Computed values

HISS gives Hf on Si's site next to a vacancy of N in β-Si3N4 in P63/m (on the N site with 3 Si neighbours at a mean 1.73 Å, net spin 0 μB at charge +1 and 1 μB at charge 0) (remark: such values missed their lab check) a vertical emission energy for recombination of a conduction band electron with the defect in charge state +1 of 3.06 eV, an optical ionization energy (vertical) for electron detrapping from charge 0 of 4.95 eV, an Eem for hole capture at q = 0 (vertical, if radiative) of 1.68 eV and a vertical photoionisation energy for hole release from charge state +1 of 3.56 eV.

HSE gives the sodium-gold pair (Naᵢ–Au_Si) in diamond cubic silicon (net spin 0 μB at charge 0 and 1 μB at charge -1, in a metastable form at charge 0) (remark: the spin is unsure; a lower electronic state was found; such energies were too low in their lab check) a vertical emission energy for recombination of a conduction band electron with the defect in charge state 0 of 0.30 eV, an optical ionization energy (vertical) for electron detrapping from charge -1 of 0.61 eV, an Eem for hole capture at q = -1 (vertical, if radiative) of 0.53 eV and a vertical photoionisation energy for hole release from charge state 0 of 0.84 eV.

DD-r²SCAN gives the hydrogen-vacancy pair (Hᵢ–V_Ga) in β-gallium(III) oxide in C2/m (on the Ga site with 4 O neighbours at a mean 1.84 Å, net spin 1 μB at charge -1 and 0 μB at charge -2, in a metastable form at charge -2) (remark: the host also self-traps holes; such values missed their lab check) an Eem for hole capture at q = -2 (vertical, if radiative) of 1.74 eV and a vertical photoionisation energy for hole release from charge state -1 of 4.45 eV.

DD-r²SCAN predicts that a vanadium dopant on an yttrium site in cubic yttria (on the Y site with 6 O neighbours at a mean 2.28 Å, net spin 1 μB at charge +1 and 2 μB at charge 0) (remark: such values missed their lab check) has a vertical emission energy for recombination of a conduction band electron with the defect in charge state +1 of 2.57 eV and an optical ionization energy (vertical) for electron detrapping from charge 0 of 5.13 eV.

DD-r²SCAN predicts that a palladium dopant on a gallium site in CuAu-type In₀.₅Ga₀.₅As (net spin 0 μB at charge +1 and 1 μB at charge 0) (remark: such values missed their lab check) has a vertical emission energy for recombination of a conduction band electron with the defect in charge state +1 of 0.50 eV, an optical ionization energy (vertical) for electron detrapping from charge 0 of 0.59 eV, an Eem for hole capture at q = 0 (vertical, if radiative) of 0.06 eV and a vertical photoionisation energy for hole release from charge state +1 of 0.15 eV.

HISS gives the vacancy-titanium pair (V_In–Ti_In) in bixbyite indium(III) oxide in Ia-3 (on the In site with 6 O neighbours at a mean 2.18 Å and the In site with 6 O neighbours at a mean 2.19 Å, net spin 1 μB at charge +1 and 0 μB at charge 0) (remark: one charge is never the lowest (negative U); the host also self-traps holes; such values missed their lab check) an Eem for hole capture at q = 0 (vertical, if radiative) of 0.75 eV.

DD-r²SCAN gives a vacancy of Hf next to interstitial H in monoclinic HfO2 in P21/c (net spin 1 μB at charge -2 and 0 μB at charge -3) (remark: one charge is never the lowest (negative U); the host also self-traps holes; such values missed their lab check) an Eem for hole capture at q = -3 (vertical, if radiative) of 0.72 eV and a vertical photoionisation energy for hole release from charge state -2 of 3.80 eV.

DD-r²SCAN gives a copper dopant on a titanium site in anatase titanium dioxide in I4₁/amd (net spin 3 μB at charge 0 and 2 μB at charge -1) (remark: the same atoms are lower as another defect; such values missed their lab check) a vertical emission energy for recombination of a conduction band electron with the defect in charge state 0 of 1.83 eV.